La3PdIn5 in P-62m; r²SCAN; mean atoms-in-molecules (AIM) charge on La 1.37 e; mean atoms-in-molecules (AIM) charge on Pd -1.10 e; mean atoms-in-molecules (AIM) charge on In -0.60 e
RbYTe2O8 in C2/c, monoclinic; r²SCAN; mean atoms-in-molecules (AIM) charge on Rb 0.87 e; mean atoms-in-molecules (AIM) charge on Y 2.33 e; mean atoms-in-molecules (AIM) charge on Te 3.42 e; mean atoms-in-molecules (AIM) charge on O -1.26 e